Simulation summary

DFT (r2SCAN) run on RhRuMn6 [No. 123] finished: bulk modulus = 125 GPa
r²SCAN+DMFT at 600 K with a fixed double counting, paramagnetic, from the conductivity under 0.5 eV run on Fe5Mn3 [No. 65] finished: plasma energy of the conductivity under 0.5 eV by DMFT = 5.15 eV